With DFT-PBEsol, we obtain for the (100) surface of orthorhombic NiGe (Pnma) (10.6 Å film) a mean distance to the nearest neighbour of 2.342 Å, a distance between the film's outermost nuclei of 9.865 Å and a shortest distance between two atoms of 2.304 Å. With DFT-PBE, we obtain for the (11-20) LiNbS3 surface (R3c) (12.6 Å slab) a mean distance to the nearest neighbour of 2.336 Å, a distance between the film's outermost nuclei of 11.83 Å and a shortest distance between two atoms of 2.201 Å.